Simulation summary

| Compound | Space group | Case | Method | Remark | Result |
|---|---|---|---|---|---|
| BaSi2-type Ge2Sr | - | neutral Ge monovacancy (V_Ge) (site 1 of 3), Ge-rich environment, 24 atoms per supercell | HSE06 | doubtful: the cells may be in different spin or electronic states, so their differences needn't come from the stated change | defect formation energy 1.43 eV |
| CdNb2O6 | C2/m | - | MACE-MPA-0 (machine-learned potential) | - | Debye temperature (elastic) 388.7 K |